Calculations on the (0001) surface plane of TaRh3 (P63/mmc, #194) (d_slab = 13.3 Å) with r²SCAN+D3(BJ) yield a work function of 4.98 eV.
Calculations on auricupride (AuCu3) with HISS yield a density of states within about 0.4 eV of the Fermi level of 0.224 states/eV per atom.
With r2SCAN, we obtain for the neutral yttrium vacancy (next to 3 Ca, 12 Mg and 1 Y) in CaMg8Y3 (P3m1, #156) (supercell size: 36 atoms) a mean outward shift of the defect site's first shell of neighbours of 0.030 Å and a largest shift of a host atom of 0.127 Å.
With r2SCAN, we obtain for an aluminum dopant on a zinc site in Be2ZnTe3 (Cc, #9) (1 out of 6) a lattice constant a of 7.124 Å, a lattice constant b of 12.41 Å, a lattice constant c of 7.058 Å, a mean distance from the doped site to its 4 nearest neighbours of 2.667 Å and a change in volume per atom of 0.210 %.